Relaxed structures from a DFT study of one Xe atom in amorphous SiBCN with 8% H (modelled as Si28B24N54C8H10)

They can include metastable forms, forms that only their symmetry keeps from distorting, and reference structures, such as a clean host or a free molecule. Many lattices were held, and may come from another functional. Learned potentials proposed many of the starting structures, and made any amorphous part.

A cell of the film with one added Xe (24 B, 8 C, 10 H, 54 N, 28 Si and 1 Xe atoms), relaxed in r2SCAN+rVV10:
125
Lattice="10.8446 0.0363 -0.2325 0.0377 11.1321 0.0623 -0.2344 0.0622 10.9848" pbc="T T T"
N 6.148 0.536 0.014
N 4.602 4.032 0.101
N 8.012 6.867 0.126
H 8.749 0.964 0.153
N 3.849 1.129 0.266
B 2.193 7.199 0.312
Si 3.338 2.863 0.404
N 8.335 1.819 0.516
C 7.361 4.076 0.52
N 3.619 7.662 0.507
B 5.828 4.551 0.853
H 0.215 7.627 0.891
N 1.17 7.962 1.009
C 1.703 11.056 1.161
B 6.226 9.024 1.277
Si 5.213 0.336 1.424
N 5.768 5.715 1.734
Si 7.288 6.703 1.656
N 5.066 9.79 1.737
Si 1.268 9.454 1.925
B 8.113 4.287 1.973
Si 7.769 1.666 2.143
N 2.783 2.573 2.064
Si 3.942 8.471 2.088
N 6.974 8.291 2.263
Si 1.983 1.052 2.468
N 8.263 5.634 2.53
N 8.623 0.288 2.573
N 6.072 1.206 2.589
N 8.387 3.158 2.868
H 2.717 5.272 2.938
N 2.664 9.181 2.908
H 8.101 10.621 2.919
N 0.012 9.677 3.083
Si 10.178 0.132 3.217
Si 4.928 5.732 3.236
N 0.481 1.416 3.336
N 3.529 4.797 3.327
N 4.465 7.365 3.35
Si 3.318 3.147 3.615
B 6.696 8.332 3.697
Si 7.694 5.766 4.134
Si 5.331 0.928 4.176
B 2.765 9.895 4.182
C 3.466 0.196 4.28
B 0.675 2.32 4.45
N 6.085 5.095 4.416
N 4.738 2.582 4.486
N 7.385 7.392 4.503
N 5.694 9.053 4.508
Si 8.793 3.324 4.59
B 4.637 8.091 4.617
N 2.054 2.697 4.748
Si 0.04 9.251 4.807
N 8.941 5.023 4.995
H 10.411 7.006 4.953
C 9.981 10.872 5.035
N 10.413 2.714 5.217
N 10.055 7.928 5.186
N 6.66 11.159 5.249
N 7.334 2.826 5.336
Si 5.816 3.66 5.339
C 1.782 9.1 5.313
H 6.957 7.397 5.428
B 6.063 9.877 5.615
Si 2.735 1.352 5.736
H 2.634 4.061 5.703
N 3.938 7.902 5.839
Si 8.367 10.861 5.81
B 2.489 7.864 6.019
H 7.42 2.151 6.081
N 2.903 4.887 6.245
B 9.035 7.972 6.173
N 1.372 0.395 6.287
Si 10.536 0.981 6.328
B 8.941 5.336 6.399
B 1.989 10.181 6.392
N 8.384 9.242 6.536
N 8.809 0.921 6.948
N 8.709 6.684 6.897
Si 10.692 3.558 6.992
N 5.11 3.825 6.965
B 1.851 5.573 6.956
N 5.853 9.446 7.035
N 9.116 4.139 7.234
B 3.905 4.636 7.243
N 2.13 6.996 7.196
Si 4.315 8.804 7.286
N 3.092 10.007 7.293
H 5.69 0.619 7.53
C 3.392 1.823 7.483
B 4.896 2.454 7.466
N 6.036 1.573 7.64
N 0.896 4.792 7.781
N 0.279 2.074 7.921
Si 7.379 9.317 7.88
Si 7.683 1.307 8.215
B 8.136 6.654 8.212
B 3.194 6.772 8.214
Si 3.263 0.146 8.306
B 8.348 4.053 8.448
Si 1.799 2.034 8.725
C 3.487 5.265 8.697
N 4.042 7.853 8.678
N 7.641 7.895 8.825
N 7.934 5.37 8.889
N 7.501 10.745 8.915
Xe 0.04 9.165 9.01
N 8.003 2.803 9.17
Si 1.842 4.833 9.339
N 4.633 10.937 9.311
N 2.025 0.489 9.459
B 4.417 5.05 9.941
Si 6.172 10.473 9.941
N 1.963 3.219 10.037
N 5.462 6.044 10.083
B 7.301 7.95 10.223
B 4.646 0.724 10.321
Si 7.11 5.557 10.337
Si 4.69 7.631 10.26
N 1.449 6.089 10.512
B 7.707 2.906 10.637
H 0.437 6.069 10.668
C 6.12 8.823 10.713
B 2.211 0.418 10.903

A cell of the film with one added Xe (24 B, 8 C, 10 H, 54 N, 28 Si and 1 Xe atoms), relaxed in r2SCAN+rVV10:
125
Lattice="10.8446 0.0363 -0.2325 0.0377 11.1321 0.0623 -0.2344 0.0622 10.9848" pbc="T T T"
N 6.24 0.483 0.062
N 4.547 4.121 0.086
H 8.755 0.994 0.184
N 8.017 6.867 0.162
B 2.177 7.302 0.208
N 4.065 1.307 0.37
Si 3.364 2.863 0.35
C 7.312 4.084 0.544
N 3.602 7.701 0.481
N 8.369 1.857 0.559
H 0.186 7.876 0.567
B 5.776 4.613 0.836
N 1.142 8.158 0.785
C 1.207 0.011 0.928
B 6.215 9.05 1.29
Si 5.229 0.401 1.445
N 5.725 5.789 1.712
Si 7.252 6.728 1.672
N 5.069 9.828 1.742
Si 1.189 9.513 1.897
N 2.59 2.64 1.968
B 8.042 4.293 2.005
Si 1.497 1.338 2.053
Si 3.914 8.537 2.062
Si 7.753 1.675 2.172
N 6.966 8.314 2.28
H 2.909 5.04 2.516
N 8.575 0.269 2.588
N 6.089 1.22 2.647
N 8.17 5.634 2.566
N 2.637 9.363 2.79
N 8.354 3.173 2.894
Xe 0.488 5.655 2.989
H 8.016 10.644 2.973
N -0.031 9.668 3.094
Si 10.111 0.112 3.238
N 3.603 4.686 3.17
Si 4.896 5.763 3.221
N 0.327 1.484 3.282
N 4.375 7.4 3.344
Si 3.288 3.069 3.567
B 6.717 8.361 3.715
Si 5.347 0.904 4.225
Si 7.639 5.791 4.171
B 2.805 9.983 4.159
B 0.639 2.339 4.444
N 6.026 5.134 4.434
C 3.627 0.122 4.45
N 4.698 2.564 4.504
N 7.41 7.428 4.53
N 5.703 9.066 4.506
Si 8.752 3.34 4.607
B 4.631 8.119 4.606
N 2.037 2.635 4.714
Si 0.07 9.259 4.825
N 8.876 5.034 5.029
H 10.495 7.025 5.066
C 10.003 10.879 5.056
N 10.398 2.756 5.204
N 7.292 2.832 5.344
Si 5.772 3.671 5.324
N 10.108 7.943 5.255
C 1.825 9.126 5.27
N 6.724 11.134 5.286
H 6.999 7.466 5.463
B 6.083 9.871 5.63
Si 2.784 1.317 5.719
H 2.644 4.072 5.66
N 3.961 7.909 5.842
Si 8.401 10.858 5.858
B 2.513 7.889 5.991
H 7.346 2.169 6.104
N 2.908 4.903 6.196
B 9.095 7.986 6.244
N 1.395 0.391 6.294
Si 10.562 0.986 6.339
B 8.923 5.347 6.427
B 2.027 10.182 6.383
N 8.469 9.258 6.619
B 1.855 5.597 6.908
N 8.747 6.694 6.944
N 8.843 0.931 6.981
Si 10.681 3.585 6.956
N 5.094 3.83 6.962
N 5.891 9.414 7.049
N 9.107 4.139 7.249
B 3.896 4.65 7.218
N 2.125 7.019 7.163
Si 4.339 8.796 7.288
N 3.097 9.989 7.329
H 5.701 0.63 7.544
C 3.399 1.824 7.51
B 4.902 2.464 7.481
N 6.045 1.585 7.65
N 0.899 4.811 7.734
N 0.294 2.11 7.881
Si 7.415 9.32 7.919
Si 7.694 1.313 8.236
B 3.183 6.792 8.192
Si 3.284 0.137 8.319
B 8.186 6.664 8.264
B 8.36 4.056 8.478
Si 1.822 2.093 8.64
C 3.481 5.286 8.661
N 4.041 7.856 8.678
N 7.973 5.376 8.934
N 7.708 7.911 8.876
N 7.499 10.753 8.928
N 8.002 2.809 9.199
N 1.901 0.466 9.343
Si 1.833 4.864 9.302
N 4.624 10.994 9.374
B 4.403 5.088 9.912
N 1.965 3.225 9.987
Si 6.167 10.463 9.961
N 5.474 6.059 10.058
Si 4.694 7.639 10.259
B 7.316 7.953 10.258
B 4.72 0.789 10.394
Si 7.112 5.563 10.361
N 1.429 6.161 10.442
B 1.494 0.22 10.598
H 0.412 6.165 10.563
B 7.695 2.92 10.671
C 6.116 8.811 10.722

A cell of the film with one added Xe (24 B, 8 C, 10 H, 54 N, 28 Si and 1 Xe atoms), relaxed in r2SCAN+rVV10:
125
Lattice="10.8446 0.0363 -0.2325 0.0377 11.1321 0.0623 -0.2344 0.0622 10.9848" pbc="T T T"
N 6.259 0.461 0.091
N 4.564 4.093 0.129
H 8.765 0.971 0.199
N 8.015 6.851 0.162
N 4.086 1.29 0.413
Si 3.375 2.842 0.398
B 2.202 7.191 0.364
N 3.61 7.684 0.54
N 8.383 1.835 0.575
C 7.334 4.065 0.561
B 5.799 4.575 0.877
H 0.219 7.583 0.971
N 1.169 7.934 1.086
C 1.339 11.043 1.063
B 6.227 9.03 1.313
Si 5.252 0.384 1.475
Si 7.28 6.701 1.689
N 5.751 5.74 1.76
N 5.088 9.813 1.779
N 2.61 2.613 2.017
B 8.091 4.275 2.012
Si 1.218 9.422 2.002
Si 1.587 1.245 2.142
Si 3.94 8.527 2.118
Si 7.774 1.654 2.19
N 6.978 8.288 2.297
N 8.598 0.248 2.605
N 8.243 5.622 2.564
N 6.109 1.207 2.673
H 2.73 5.174 2.802
N 8.381 3.151 2.909
N 2.677 9.34 2.884
H 8.039 10.612 2.963
N -0.025 9.631 3.15
Si 10.125 0.082 3.274
N 0.36 1.436 3.321
N 3.519 4.737 3.279
Si 4.888 5.739 3.25
N 4.399 7.378 3.38
Si 3.274 3.085 3.606
B 6.72 8.33 3.732
Si 5.354 0.909 4.249
Si 7.67 5.756 4.165
B 2.816 9.973 4.228
N 6.047 5.105 4.437
C 3.627 0.125 4.496
B 0.647 2.299 4.479
N 4.706 2.576 4.499
N 7.406 7.386 4.537
N 5.714 9.035 4.539
Si 8.768 3.311 4.625
B 4.637 8.095 4.646
N 2.036 2.627 4.753
Si 0.058 9.234 4.877
N 8.91 5.006 5.032
H 10.432 6.986 5.017
C 9.996 10.855 5.093
N 10.401 2.711 5.242
Si 5.782 3.659 5.343
N 10.082 7.908 5.26
C 1.81 9.111 5.335
N 6.709 11.132 5.298
N 7.3 2.815 5.36
H 6.973 7.399 5.459
B 6.07 9.866 5.648
H 2.63 4.042 5.711
Si 2.773 1.31 5.763
N 3.951 7.899 5.876
Si 8.381 10.84 5.867
B 2.504 7.868 6.035
H 7.363 2.16 6.126
B 9.038 7.949 6.221
N 1.386 0.386 6.328
N 2.893 4.869 6.253
Si 10.548 0.971 6.37
B 8.916 5.318 6.434
B 2.01 10.175 6.436
N 8.396 9.22 6.586
N 8.696 6.662 6.936
N 8.829 0.905 7
Si 10.678 3.562 7.01
N 5.099 3.816 6.983
B 1.848 5.567 6.968
N 5.849 9.441 7.072
N 2.133 6.989 7.205
N 9.099 4.118 7.265
B 3.897 4.627 7.257
Si 4.318 8.793 7.324
N 3.083 9.987 7.377
C 3.396 1.82 7.539
B 4.903 2.451 7.502
H 5.695 0.612 7.553
N 6.042 1.566 7.666
N 0.892 4.791 7.802
N 0.285 2.085 7.936
Si 7.372 9.297 7.916
B 3.192 6.767 8.23
Si 7.685 1.287 8.256
B 8.124 6.633 8.251
Si 3.295 0.14 8.358
B 8.34 4.032 8.489
Si 1.821 2.081 8.689
C 3.484 5.263 8.706
N 4.036 7.842 8.713
N 7.93 5.349 8.93
N 7.631 7.874 8.861
N 7.496 10.723 8.94
Xe 0.041 9.001 9.02
N 7.997 2.785 9.214
N 1.947 0.486 9.414
Si 1.845 4.834 9.364
N 4.636 10.988 9.405
N 1.975 3.204 10.037
B 4.405 5.067 9.96
Si 6.174 10.444 9.985
N 5.464 6.048 10.101
Si 4.687 7.627 10.296
B 7.291 7.928 10.258
B 4.737 0.775 10.429
Si 7.103 5.543 10.375
N 1.458 6.079 10.559
B 1.563 0.186 10.67
B 7.706 2.898 10.687
H 0.448 6.045 10.729
C 6.11 8.796 10.747

A cell of the film with one added Xe (24 B, 8 C, 10 H, 54 N, 28 Si and 1 Xe atoms), relaxed in r2SCAN+rVV10:
125
Lattice="11.104 -0.0794 -0.009 -0.0814 11.1302 0.3757 -0.0096 0.3697 10.8631" pbc="T T T"
Si 5.937 3.829 0.315
N 5.596 5.483 0.297
N 10.893 7.173 0.256
C 2.48 7.531 0.477
N 3.851 10.137 0.511
N 9.073 8.928 0.553
B 8.113 7.806 0.723
N 10.79 3.325 0.754
N 2.27 4.776 0.782
N 10.932 10.29 1.164
H 5.466 5.826 1.256
B 2.2 6.139 1.261
Si 5.732 8.332 1.263
B 9.459 10.126 1.292
C 2.145 1.738 1.377
Si 3.924 2.254 1.391
Si 1.318 3.417 1.442
B 4.821 10.8 1.422
Si 2.929 9.001 1.596
N 8.943 0.012 1.772
Si 10.685 6.448 1.808
N 7.147 7.487 1.807
N 4.615 0.789 1.867
N 6.116 3.349 1.922
B 9.953 3.631 1.923
C 6.007 9.999 1.919
N 9.553 5.005 2.169
N 1.26 6.345 2.387
B 0.467 9.937 2.371
C 4.307 8.198 2.495
N 1.914 10.019 2.608
B 5.059 4.203 2.721
Si 2.081 0.542 2.814
N 3.892 3.37 2.758
N 9.909 7.488 2.828
Si 7.357 10.717 2.883
B 6.967 2.804 2.963
N 9.899 2.626 3.098
B 5.034 9.425 3.108
B 8.461 5.065 3.212
N 5.244 5.462 3.182
Si 10.021 0.1 3.253
B 0.17 2.319 3.308
N 1.144 3.394 3.255
N 0.459 0.965 3.412
B 9.576 8.77 3.372
N 10.649 9.67 3.5
Si 4.911 0.675 3.598
C 6.761 1.225 3.583
N 7.807 3.818 3.597
Si 7.317 7.453 3.599
Si 4.45 6.813 3.722
B 1.493 6.561 3.794
C 8.134 9.068 3.889
Si 2.76 2.952 3.95
B 9.832 6.599 3.975
N 3.189 1.213 4.06
N 8.428 6.175 4.172
N 4.89 10.093 4.404
N 2.833 6.559 4.517
N 8.927 0.111 4.61
Si 9.111 3.128 4.569
C 0.151 6.373 4.635
N 5.86 7.547 4.564
B 7.83 1.121 4.734
H 5.977 4.072 4.993
B 8.111 9.958 5.128
Si 0.635 4.582 5.154
N 2.327 3.899 5.324
Si 5.645 8.945 5.538
N 8.148 2.182 5.654
N 10.243 3.822 5.665
N 5.956 3.575 5.892
Si 2.875 5.437 5.857
H 0.781 9.169 6.14
N 7.092 9.733 6.115
B 7.333 3.192 6.306
Si 0.143 6.921 6.449
Xe 0.903 0.918 6.695
N 4.346 5.375 6.676
N 1.215 5.528 6.765
B 5.081 4.077 6.879
H 8.917 6.698 6.872
N 4.799 8.288 6.87
N 0.725 8.508 6.915
H 7.064 10.246 6.992
Si 9.658 4.496 7.22
N 9.782 6.237 7.157
N 7.993 4.008 7.359
H 4.131 8.882 7.367
Si 4.89 6.728 7.631
H 4.561 1.015 7.848
B 1.051 4.832 8.096
N 5.355 3.523 8.216
N 10.888 4.105 8.453
Si 6.791 4.481 8.544
N 6.324 6.198 8.476
Si 1.174 8.95 8.562
N 4.267 1.246 8.799
N 2.27 5.078 8.819
B 2.442 6.504 8.864
N 3.726 7.046 8.853
N 2.819 9.636 9.013
N 1.251 7.319 9.146
B 4.669 2.602 9.165
H 8.533 7.511 9.609
N 11.021 9.599 9.609
N 10.379 1.486 9.722
H 9.364 1.414 9.805
Si 11.016 3.101 9.921
Si 3.174 11.096 9.894
N 1.786 0.631 9.977
Si 3.723 8.359 9.967
N 1.609 3.039 10.067
N 7.281 3.969 10.108
Si 6.328 6.924 10.079
Si 2.806 4.273 10.204
N 7.967 7.313 10.433
N 5.41 8.395 10.417
Si 0.129 11.232 10.411
H 8.096 4.458 10.491
C 4.378 3.312 10.573
B 1.127 7.584 10.564
B 10.298 8.795 10.68
B 1.887 1.817 10.783

A cell of the film with one added Xe (24 B, 8 C, 10 H, 54 N, 28 Si and 1 Xe atoms), relaxed in r2SCAN+rVV10:
125
Lattice="11.104 -0.0794 -0.009 -0.0814 11.1302 0.3757 -0.0096 0.3697 10.8631" pbc="T T T"
Si 5.942 3.825 0.318
N 5.596 5.478 0.29
N 10.895 7.17 0.255
C 2.478 7.536 0.472
N 3.844 10.153 0.491
N 9.087 8.919 0.579
B 8.116 7.804 0.728
N 10.796 3.33 0.762
N 2.28 4.778 0.793
H 5.444 5.822 1.246
N 10.939 10.3 1.16
B 2.203 6.143 1.264
Si 5.731 8.325 1.261
B 9.469 10.125 1.305
C 2.135 1.719 1.383
Si 3.914 2.243 1.394
Si 1.326 3.41 1.447
B 4.818 10.802 1.413
Si 2.928 9.008 1.587
N 8.949 0.019 1.775
Si 10.688 6.442 1.808
N 7.144 7.477 1.802
N 4.616 0.784 1.868
N 6.124 3.347 1.924
B 9.962 3.625 1.933
C 6.006 9.996 1.908
N 9.557 4.998 2.176
N 1.262 6.346 2.387
B 0.47 9.939 2.365
C 4.303 8.198 2.485
N 1.916 10.016 2.611
B 5.059 4.192 2.72
Si 2.077 0.534 2.839
N 3.897 3.351 2.769
N 9.913 7.477 2.831
Si 7.359 10.714 2.875
B 6.972 2.798 2.966
N 9.912 2.617 3.107
B 5.031 9.423 3.098
B 8.464 5.058 3.217
N 5.234 5.457 3.167
Si 10.028 0.099 3.271
B 0.182 2.311 3.339
N 1.155 3.384 3.262
B 9.576 8.764 3.358
N 0.469 0.955 3.482
N 10.647 9.667 3.487
Si 4.913 0.669 3.599
C 6.763 1.217 3.584
N 7.815 3.809 3.6
Si 7.316 7.446 3.592
Si 4.445 6.807 3.711
B 1.492 6.554 3.795
C 8.134 9.062 3.866
Si 2.765 2.94 3.966
B 9.832 6.591 3.977
N 3.192 1.202 4.077
N 8.426 6.17 4.173
N 4.884 10.086 4.394
N 2.832 6.551 4.514
N 8.924 0.098 4.617
Si 9.118 3.117 4.578
C 0.151 6.363 4.638
N 5.855 7.536 4.55
B 7.829 1.111 4.737
H 5.981 4.058 4.995
B 8.109 9.943 5.109
Si 0.639 4.573 5.168
N 2.328 3.888 5.341
Si 5.639 8.934 5.521
N 8.146 2.176 5.655
N 10.252 3.805 5.68
N 5.958 3.569 5.898
Si 2.877 5.435 5.858
H 0.766 9.19 6.141
N 7.088 9.706 6.084
B 7.335 3.185 6.311
Si 0.142 6.926 6.449
N 4.35 5.378 6.673
N 1.221 5.537 6.771
B 5.082 4.081 6.88
H 8.917 6.693 6.868
N 4.798 8.289 6.86
N 0.713 8.526 6.915
H 7.052 10.234 6.949
Si 9.663 4.492 7.227
N 9.783 6.235 7.156
N 7.995 4.004 7.363
H 4.126 8.883 7.351
Si 4.893 6.732 7.626
H 4.469 1.075 7.803
B 1.06 4.841 8.102
N 5.348 3.535 8.221
N 10.897 4.119 8.462
Si 6.792 4.484 8.546
N 6.325 6.202 8.472
Si 1.165 8.947 8.563
N 4.191 1.291 8.761
N 2.28 5.084 8.826
N 3.726 7.059 8.844
B 2.446 6.509 8.862
N 2.805 9.646 8.999
N 1.249 7.318 9.143
B 4.642 2.62 9.157
Xe 7.253 11.295 9.261
H 8.529 7.53 9.602
N 11.016 9.605 9.608
N 10.392 1.508 9.737
N 1.77 0.651 9.939
H 9.394 1.461 9.942
Si 11.031 3.119 9.927
Si 3.156 11.113 9.872
Si 3.719 8.369 9.96
N 1.62 3.056 10.086
N 7.285 3.974 10.109
Si 6.325 6.924 10.076
Si 2.818 4.283 10.214
N 7.963 7.33 10.426
N 5.402 8.39 10.417
Si 0.122 11.243 10.404
H 8.098 4.467 10.492
C 4.382 3.308 10.581
B 1.126 7.582 10.562
B 10.301 8.795 10.687
B 1.88 1.819 10.779

A cell of the film with one added Xe (24 B, 8 C, 10 H, 54 N, 28 Si and 1 Xe atoms), relaxed in r2SCAN+rVV10:
125
Lattice="11.104 -0.0794 -0.009 -0.0814 11.1302 0.3757 -0.0096 0.3697 10.8631" pbc="T T T"
N 10.892 7.187 0.244
Si 5.937 3.874 0.337
N 5.663 5.53 0.34
C 2.472 7.501 0.479
N 9.09 8.954 0.536
N 3.787 10.037 0.579
N 10.753 3.295 0.728
B 8.123 7.833 0.702
N 2.209 4.775 0.779
N 10.949 10.34 1.122
Si 5.727 8.321 1.242
C 2.124 1.72 1.322
H 5.601 5.864 1.309
B 2.172 6.129 1.262
B 9.47 10.164 1.258
Si 3.902 2.272 1.379
Si 1.284 3.393 1.413
B 4.785 10.778 1.404
Si 2.904 8.927 1.639
N 8.934 0.037 1.735
N 4.607 0.798 1.814
Si 10.676 6.449 1.794
N 7.159 7.498 1.783
N 6.1 3.34 1.922
B 9.935 3.615 1.907
C 5.993 9.996 1.875
N 9.552 4.996 2.155
B 0.45 9.94 2.333
N 1.248 6.353 2.39
C 4.32 8.145 2.49
N 1.89 9.983 2.613
B 5.051 4.185 2.73
Si 2.046 0.528 2.762
N 3.869 3.375 2.753
N 9.899 7.485 2.812
Si 7.346 10.724 2.837
B 6.965 2.797 2.95
N 9.885 2.611 3.089
B 5.037 9.395 3.064
Si 10.002 0.115 3.229
N 1.125 3.387 3.219
B 8.461 5.061 3.202
N 5.269 5.43 3.213
B 0.159 2.31 3.307
B 9.551 8.775 3.328
N 0.449 0.956 3.423
N 10.614 9.68 3.441
C 6.763 1.217 3.541
Si 4.905 0.658 3.551
N 7.804 3.816 3.584
Si 7.318 7.449 3.579
Si 4.465 6.782 3.731
B 1.491 6.555 3.794
C 8.115 9.079 3.845
Si 2.723 2.938 3.922
N 3.14 1.202 3.965
B 9.831 6.605 3.964
N 8.43 6.174 4.16
N 4.908 10.057 4.341
N 2.838 6.53 4.513
N 8.916 0.11 4.593
Si 9.101 3.121 4.56
C 0.146 6.382 4.63
N 5.874 7.514 4.565
B 7.815 1.119 4.708
H 6.003 4.22 5.041
B 8.11 9.951 5.095
Si 0.617 4.587 5.16
N 2.296 3.873 5.315
Si 5.653 8.921 5.514
N 8.124 2.182 5.64
N 10.231 3.819 5.659
N 5.994 3.678 5.915
Si 2.865 5.409 5.854
H 0.808 9.197 6.13
N 7.113 9.688 6.093
B 7.346 3.215 6.303
Xe 4.654 0.71 6.448
Si 0.147 6.944 6.439
N 4.311 5.349 6.714
N 1.206 5.534 6.75
H 8.919 6.716 6.839
B 5.087 4.076 6.917
N 4.801 8.266 6.851
N 0.747 8.536 6.906
H 7.093 10.194 6.973
N 9.781 6.258 7.14
Si 9.658 4.514 7.211
N 8.013 3.998 7.378
H 4.157 8.871 7.363
Si 4.88 6.716 7.632
B 1.04 4.852 8.085
N 5.374 3.46 8.237
N 10.877 4.135 8.442
N 6.31 6.175 8.483
Si 6.799 4.463 8.551
Si 1.191 8.96 8.56
H 5.301 0.738 8.836
N 2.255 5.106 8.804
B 2.438 6.524 8.851
N 3.726 7.055 8.857
N 2.829 9.645 9.041
N 1.248 7.335 9.136
N 4.499 1.182 9.283
B 4.709 2.643 9.304
N 10.39 1.493 9.63
H 8.541 7.569 9.574
N -0.071 9.696 9.594
H 9.374 1.407 9.679
N 1.799 0.688 9.862
Si 11 3.112 9.885
N 1.594 3.077 10.036
Si 3.722 8.358 9.982
Si 3.188 11.072 9.992
N 7.266 3.957 10.123
Si 6.346 6.941 10.065
Si 2.773 4.325 10.202
N 7.98 7.357 10.398
N 5.416 8.409 10.391
Si 0.144 11.257 10.357
H 8.101 4.412 10.505
C 4.339 3.438 10.603
B 1.124 7.58 10.558
B 1.885 1.848 10.717
B 10.307 8.814 10.663

A cell of the film with one added Xe (24 B, 8 C, 10 H, 54 N, 28 Si and 1 Xe atoms), relaxed in r2SCAN+rVV10:
125
Lattice="11.104 -0.0794 -0.009 -0.0814 11.1302 0.3757 -0.0096 0.3697 10.8631" pbc="T T T"
N 10.879 7.175 0.235
Si 5.926 3.828 0.298
N 5.583 5.482 0.272
C 2.462 7.54 0.452
N 3.83 10.156 0.471
N 9.072 8.924 0.56
N 10.781 3.332 0.742
B 8.1 7.809 0.708
N 2.265 4.782 0.774
N 10.923 10.307 1.14
H 5.436 5.825 1.229
B 2.188 6.147 1.244
Si 5.715 8.329 1.242
B 9.453 10.132 1.285
C 2.12 1.725 1.366
Si 3.9 2.248 1.376
Si 1.309 3.414 1.428
B 4.803 10.806 1.394
Si 2.913 9.013 1.567
N 8.933 0.024 1.757
N 4.6 0.788 1.849
Si 10.672 6.446 1.788
N 7.129 7.481 1.783
N 6.106 3.349 1.904
B 9.946 3.628 1.913
C 5.99 10 1.89
N 9.542 5.002 2.155
B 0.454 9.945 2.345
N 1.246 6.35 2.367
C 4.287 8.201 2.466
N 1.9 10.021 2.591
B 5.043 4.196 2.701
Si 2.062 0.539 2.82
N 3.881 3.356 2.751
N 9.897 7.481 2.811
B 6.955 2.801 2.946
Si 7.343 10.718 2.857
N 9.896 2.62 3.088
N 5.22 5.461 3.147
B 5.015 9.427 3.08
N 1.138 3.389 3.244
B 8.449 5.061 3.196
Si 10.012 0.103 3.251
B 0.166 2.315 3.32
B 9.561 8.768 3.338
N 0.453 0.959 3.462
N 10.632 9.671 3.467
Si 4.897 0.672 3.58
C 6.747 1.22 3.565
N 7.799 3.812 3.579
Si 7.301 7.45 3.572
Si 4.43 6.811 3.691
B 1.477 6.558 3.775
C 8.12 9.065 3.848
Si 2.749 2.944 3.948
B 9.818 6.594 3.957
N 3.176 1.206 4.059
N 8.411 6.173 4.153
N 4.867 10.089 4.375
N 2.817 6.554 4.494
N 5.84 7.541 4.531
N 8.908 0.102 4.598
Si 9.101 3.122 4.558
C 0.136 6.367 4.618
B 7.813 1.115 4.718
H 5.966 4.061 4.975
Si 0.623 4.576 5.146
B 8.093 9.947 5.089
N 2.313 3.892 5.323
Si 5.622 8.938 5.502
N 8.13 2.18 5.635
N 10.236 3.809 5.659
Si 2.86 5.439 5.839
N 5.942 3.573 5.878
H 0.75 9.195 6.122
N 7.071 9.713 6.063
B 7.319 3.189 6.292
Si 0.127 6.93 6.428
N 4.334 5.383 6.653
N 1.206 5.542 6.752
H 8.902 6.696 6.844
N 4.782 8.293 6.842
B 5.067 4.085 6.86
N 0.698 8.53 6.895
H 7.033 10.246 6.926
N 9.768 6.239 7.135
Si 9.647 4.496 7.207
N 7.98 4.008 7.344
H 4.111 8.887 7.333
Si 4.877 6.736 7.607
H 4.45 1.08 7.782
B 1.044 4.845 8.082
N 5.332 3.539 8.201
N 10.881 4.123 8.442
Si 6.776 4.487 8.526
N 6.31 6.206 8.453
Si 1.15 8.95 8.543
N 4.174 1.296 8.742
N 2.263 5.088 8.807
B 2.431 6.513 8.843
N 3.711 7.062 8.826
N 2.79 9.65 8.98
B 4.626 2.625 9.137
N 1.234 7.322 9.124
Xe 7.227 11.284 9.248
H 8.514 7.535 9.582
N 11 9.609 9.588
N 10.38 1.511 9.702
N 1.755 0.654 9.924
H 9.373 1.461 9.854
Si 11.016 3.121 9.905
Si 3.703 8.373 9.941
Si 3.141 11.117 9.854
N 1.604 3.058 10.068
N 7.269 3.976 10.089
Si 6.31 6.929 10.056
Si 2.802 4.287 10.194
N 7.948 7.335 10.406
N 5.386 8.394 10.398
Si 0.107 11.248 10.383
H 8.084 4.466 10.472
B 1.111 7.587 10.542
C 4.366 3.313 10.562
B 10.286 8.8 10.668
B 1.866 1.822 10.762
